DD-RSH-CAM run on SnZnSSe (space group No. 186) finished: calculated smallest direct gap = 1.555 eV, median energy of the optical transitions = 4.984 eV
HSE06+D3 run on SnIn2MgO6 (space group No. 164), using the MgGa2SnO6 cell parameters finished: calculated smallest direct gap = 2.350 eV, median energy of the optical transitions = 10.54 eV
HSE06 run on SnBa6O8 (space group No. 225), +3% equibiaxial strain in (001) finished: calculated smallest direct gap = 2.736 eV, mean in-plane stress, positive in tension = 3.635 GPa
HSE06 run on Mg2Pb3S5 (space group No. 139) finished: calculated smallest direct gap = 1.157 eV